{"formula": "(100)-oriented silicon with 13.5 × 10¹⁴ fluorine atoms/cm² added to its bare p(2×2) asymmetric-dimer surface", "case": "one impact of a neutral 15 eV Ar atom, perpendicular incidence, path 0.72 Å from F lying 1.0 Å above the top and 1.81 Å from Si lying 0.2 Å below the top, slab temperature 0 K", "xc": "PBEsol molecular dynamics", "remark": "not checked against measurements; one trajectory, not a mean", "exit energy of the reflected Ar [eV]": 0.95, "fraction of incident energy retained by the reflected Ar [%]": 6.4}